Computed values

DFT-PBEsol predicts that Ca2ZrSnS6 in P21/c has a hole mass (harmonic mean over directions) of 0.556 m_e, a shear modulus (Hill average) of 32.55 GPa, a Young's modulus (Hill average) of 84.29 GPa, a Poisson's ratio (Hill average) of 0.295 and a longitudinal speed of sound in a polycrystal of 5.498 km/s.
DFT-PBEsol predicts that SrTiNiAs<sub>2</sub> in I-4m2, tetragonal has a density of states within about 0.2 eV of the Fermi level of 0.231 states/eV per atom, a shear modulus (Hill average) of 32.06 GPa, a Young's modulus (Hill average) of 83.78 GPa, an elastic constant C11 of 130.8 GPa, an elastic constant C12 of 55.28 GPa and an elastic constant C13 of 51.57 GPa.
BEEF-vdW predicts that neutral Mn on the Y site in BaYMnS<sub>4</sub> in P2<sub>1</sub>/m, monoclinic (calculated in a cell of 28 atoms) has a density of states within about 0.4 eV of the Fermi level of 0.296 states/eV per atom, a spin polarisation near the Fermi level of 97.82 %, a net spin moment of the cell of 20 μB and a largest spin moment on one atom of 4.161 μB.
DFT-PBEsol predicts that a (100)-oriented surface of NbNiSi in Pnma, orthorhombic (9.3-Å-thick slab) has a density of states within about 0.2 eV of the Fermi level of 0.715 states/eV per atom.
DFT-r2SCAN predicts that a Mn-on-Ti substitution in Ti<sub>2</sub>Rh in I4/mmm, tetragonal (1 out of 18) has a density of states within about 0.4 eV of the Fermi level of 0.600 states/eV per atom, a spin polarisation near the Fermi level of 11.38 % and a largest spin moment on one atom of 3.738 μB.
DFT-r2SCAN predicts that W substituting for Nb (14-fold site) in Nb8N in P42/mnm (1 in 32) has a lattice constant a of 9.589 Å, a lattice constant c of 3.261 Å, a mean distance from the doped site to its nearest neighbour of 2.043 Å and a change in volume per atom of -0.382 %.
DFT-r2SCAN gives a Zr-on-Hf substitution (8-fold site) in Hf<sub>5</sub>In<sub>3</sub> in P6<sub>3</sub>/mcm, hexagonal (1 out of 20) a density of states within about 0.4 eV of the Fermi level of 0.766 states/eV per atom.
DFT-PBEsol predicts that Cs2MgCdAs2 in P-4m2 has a shear modulus (Hill average) of 15.42 GPa, a Young's modulus (Hill average) of 37.11 GPa, an elastic constant C11 of 57.71 GPa, an elastic constant C12 of 7.69 GPa, an elastic constant C13 of 11.78 GPa and an elastic constant C33 of 23.50 GPa.
MACE-MPA-0 (machine-learned potential) gives a Zn-on-Al substitution in TiMo<sub>6</sub>Al in Pm-3, cubic (1 out of 4) a substitution energy of 0.9 eV.
r2SCAN+SOC predicts that Nb<sub>2</sub>VWC<sub>3</sub> in R3m, rhombohedral has a density of states within about 0.2 eV of the Fermi level of 0.313 states/eV per atom.
r2SCAN+rVV10 gives a (100)-oriented surface of V<sub>2</sub>MoO<sub>6</sub> in P4<sub>2</sub>/mnm, tetragonal (7.0-Å-thick slab) a computed band gap of 0.0 eV.
DFT-HSE06 gives a Cu-on-Co substitution in CoPtO<sub>4</sub> in I4<sub>1</sub>md, tetragonal (1 out of 4) a substitution energy of 2.7 eV.
DFT (LDA) gives a neutral Li-on-S antisite in Li2SO4 in Cmcm (42-atom cell, from the pure elements) (remark: doubtful: it includes the strain energy of another functional's geometry) a formation energy of 10.1 eV.
DFT (LDA) gives V<sub>3</sub>Mo<sub>3</sub>Si<sub>2</sub> in R32, rhombohedral a density of states within about 0.4 eV of the Fermi level of 0.528 states/eV per atom.
PBEsol+DMFT gives Ti<sub>2</sub>Pt in I4/mmm, tetragonal a largest lasting moment of a d shell in the paramagnet of 0.059 μB and a largest instantaneous moment of a d shell of 1.632 μB.
HISS predicts that a (110)-oriented surface of MgHfPtPd in F-43m, cubic (9.1-Å-thick slab) (remark: doubtful) has a density of states within about 0.2 eV of the Fermi level of 0.520 states/eV per atom.
DFT-r2SCAN gives a Sn-on-Sb substitution (site 3 of 3) in La<sub>2</sub>Ir<sub>3</sub>AgSb<sub>4</sub> in C222, orthorhombic (1 out of 12) a density of states within about 0.4 eV of the Fermi level of 0.460 states/eV per atom.
DFT-HSE06 predicts that a Cd-on-Ag substitution (site 2 of 2) in Ag<sub>3</sub>NbSe<sub>2</sub>Te<sub>2</sub> in Cmm2, orthorhombic (1 out of 12) has a computed widest gap near the Fermi level of 0.796 eV, a computed gap between filled and empty levels of 0.490 eV, a net spin moment of the cell of 1 μB and a largest spin moment on one atom of 0.412 μB.
rev-vdW-DF2 predicts that a neutral vacant vanadium site in TiV<sub>2</sub>Si<sub>6</sub> in C222, orthorhombic (calculated in a cell of 36 atoms) has a density of states within about 0.4 eV of the Fermi level of 0.388 states/eV per atom.
DFT-PBEsol predicts that Rh<sub>4</sub>Bi<sub>3</sub>PS<sub>4</sub> in R3, rhombohedral has a volume of 18 Å³/atom.
DFT-PBEsol predicts that a neutral Rb vacancy (6-fold site) in Rb3CrH6 in Fm-3m (40-atom cell) has a net spin moment of the cell of 11 μB and a largest spin moment on one atom of 2.101 μB.
HISS predicts that MgMo<sub>4</sub>Ir<sub>5</sub> in P4/mmm, tetragonal has a computed band gap of 0.0 eV.
DFT-r2SCAN gives NaHCN2 in Pbcm a computed widest gap near the Fermi level of 4.683 eV and a computed gap between filled and empty levels of 4.683 eV.
DFT (LDA) predicts that a free-standing 2D crystal of YInSe<sub>3</sub> in R3m, rhombohedral (2L) (remark: doubtful) has a work function of 4.0 eV.
BEEF-vdW gives TaNb3Se8 in P-3m1 a density of states within about 0.4 eV of the Fermi level of 0.560 states/eV per atom and an energy of mixing from TaSe2 and NbSe2 in the P-3m1 structure of -1.570 meV/atom.
DFT-PBEsol predicts that a neutral In vacancy in Mg6ZnIn2 in P-62m (27-atom cell, from the pure elements) (remark: doubtful) has a formation energy of 1.1 eV.
DFT-r2SCAN predicts that ordered CdGeP<sub>1.5</sub>As<sub>0.5</sub> in C2, monoclinic has a bulk modulus of 71 GPa.
DFT-PBEsol predicts that a (100)-oriented surface of BaCaPt in P4/nmm, tetragonal (7.1-Å-thick slab) has a surface energy of 0.5 J/m2.
DFT-HSE06 gives a Zn-on-Ti substitution in Ti<sub>3</sub>Pt in Pm-3n, cubic (1 out of 24) a density of states within about 0.4 eV of the Fermi level of 0.752 states/eV per atom.
DFT (LDA) gives neutral interstitial H in ordered Ga<sub>0.5</sub>Al<sub>0.5</sub>P<sub>0.875</sub>As<sub>0.125</sub> in P1, triclinic (32-atom supercell, elemental reference states) (remark: doubtful: it includes the strain energy of another functional's geometry) a formation energy of 1.4 eV.
MVS gives neutral interstitial P in ordered Ga<sub>0.75</sub>Al<sub>0.25</sub>P in P-1, triclinic (calculated in a cell of 32 atoms) (remark: doubtful: the moment doesn't fit the electron count, so bands are partly filled on this k-mesh) a net spin moment of the cell of 0.890 μB and a largest spin moment on one atom of 0.195 μB.
DFT-HSE06 predicts that the (11-20) surface of YHfCoAs2 in P63mc (8.0 Å film) has a computed band gap of 0.2 eV.